Calculated properties

According to rVV10, TiTe3 [P21/m] has a bulk modulus of 33 GPa.
According to MACE-MPA-0 (machine-learned potential), CuNi2Ta [P4/mmm] (remark: doubtful: the cell is unstable against strain in DFT) has a bulk modulus of 185 GPa.
According to PET-OMAD-S (machine-learned potential), HfGeO4 [I41/a] has a bulk modulus of 228 GPa. When HfGeO4 (I41/a) is measured, the bulk modulus is 242 GPa.
According to PET-MAD-S 1.6 (machine-learned potential), AlGaZr [Pmma] (remark: doubtful: it relaxed to a cell whose proportions differ from the given one's by over 8%) has a bulk modulus of 106 GPa.
According to vdW-DF2, NaK2I3 [P-3m1] has a bulk modulus of 14 GPa.
According to N12, CuPtPd2 [P4/mmm] has a bulk modulus of 188 GPa.
According to PET-MAD-S 1.6 (machine-learned potential), InHfTaC [P-6m2] has a bulk modulus of 125 GPa.
According to SevenNet-0 (machine-learned potential), ScAg2BO4 [I-4] has a bulk modulus of 126 GPa.
According to SevenNet-0 (machine-learned potential), GaWS4 [C2/m] has a bulk modulus of 65 GPa.
According to rVV10, Sn6AsP5 [Cm] has a bulk modulus of 34 GPa.
At the PET-OMat-S (machine-learned potential) level, Ca2Pt3Au [R-3m] shows a bulk modulus of 113 GPa.
According to PET-OMat-S (machine-learned potential), Ga2NbZr3C2 [P3m1] has a bulk modulus of 129 GPa.
According to SG4, SrSnF6 [R-3] has a bulk modulus of 6 GPa.
At the PET-OMAD-S (machine-learned potential) level, Zn2Ge2P3Bi [C2] shows a bulk modulus of 67 GPa.
At the DFT-PBEsol level, Hg3ZnSe3Te [Pm] shows a bulk modulus of 51 GPa.
At the DFT-HSE06 level, AlNi2Pd [P4/mmm] shows a bulk modulus of 155 GPa.